SnAu4Sc in No. 216 by r²SCAN => density of states within about 0.4 eV of the Fermi level 0.559 states/eV per atom, highest zone-centre vibration of the computed cell 218.1 cm⁻¹
L12 Cu3Pt by PBEsol+SOC => density of states within about 0.4 eV of the Fermi level 0.499 states/eV per atom
Pt2Zr2Se7Te in No. 156 by optB86b-vdW => density of states within about 0.4 eV of the Fermi level 0.252 states/eV per atom
Mo3NbTi4N4 in No. 107 by AM05 => density of states within about 0.4 eV of the Fermi level 0.554 states/eV per atom
Li2NaSe9 in No. 44 by r²SCAN => density of states within about 0.4 eV of the Fermi level 0.280 states/eV per atom
ordered MoS0.5Se1.5 in No. 12 by LDA => density of states within about 0.4 eV of the Fermi level 0.505 states/eV per atom
AlTi3 in No. 69 by HSE06 => density of states within about 0.4 eV of the Fermi level 0.663 states/eV per atom
Al9Ni2Sr in No. 191 by r²SCAN => density of states within about 0.4 eV of the Fermi level 0.335 states/eV per atom
ordered Zr0.5Ti0.5Al in No. 123 by PBEsol => density of states within about 0.4 eV of the Fermi level 0.806 states/eV per atom, highest zone-centre vibration of the computed cell 314.4 cm⁻¹
rutile-type IrO2 by LDA => density of states within about 0.4 eV of the Fermi level 0.446 states/eV per atom
InHf4 in No. 71 by PBEsol => density of states within about 0.4 eV of the Fermi level 1.035 states/eV per atom, highest zone-centre vibration of the computed cell 154.7 cm⁻¹
Ta4Zr4Se3S in No. 107, on the lattice of Ti4Ta4Se3S by optB88-vdW => density of states within about 0.4 eV of the Fermi level 0.488 states/eV per atom